Computed values

| Compound | Space group | Functional | Optical reflectivity R at 450 nm [%] | Optical reflectivity R at 550 nm [%] | Optical reflectivity R at 633 nm [%] | Optical reflectivity R at 650 nm [%] |
|---|---|---|---|---|---|---|
| AgAu₆Al | P4/mmm | DFT-r2SCAN | 52 | 60 | 74 | 77 |
| Sr₃Pd₂Pt₂Ga₄ | P3̄m1 | DFT-r2SCAN | 58 | 67 | 63 | 60 |
| TiAgIn₂ | P4/mmm | DFT-r2SCAN | 56 | 52 | 52 | 52 |
| V2MoAl | P4/mmm | DFT-r2SCAN | 55 | 60 | 64 | 64 |
| LaMgAuSn | F4̄3m | DFT-r2SCAN | 53 | 62 | 62 | 60 |
| ZrPdP | P-62m | DFT-r2SCAN | 45 | 44 | 45 | 45 |
| YSc₂AgO | P4/mmm | DFT-r2SCAN | 50 | 51 | 47 | 48 |
| CuAuSi | Fmmm | DFT-r2SCAN | 58 | 61 | 60 | 61 |
| Ti₂Fe₂Co₂InAl | P4̄m2 | DFT-r2SCAN | 54 | 49 | 45 | 44 |
| MoZnGa2 | I4/mmm | DFT-r2SCAN | 51 | 51 | 47 | 46 |
| Cs₃Ag₂Br₆ | I4/mmm | r²SCAN+rVV10 | 6 | 7 | 8 | 8 |
| ZrAuGe2 | P4/nmm | DFT-r2SCAN | 59 | 57 | 60 | 61 |
| Ta3Mo2Rh | Cmmm | DFT-r2SCAN | 59 | 65 | 63 | 63 |
| PdPtAgIn | F4̄3m | DFT-r2SCAN | 49 | 57 | 61 | 62 |
| Rh₃Pd₂ | R3̄m | DFT-r2SCAN | 75 | 80 | 81 | 81 |
| Ca₂Zn₅Al₃ | Ibam | DFT-r2SCAN | 50 | 54 | 55 | 57 |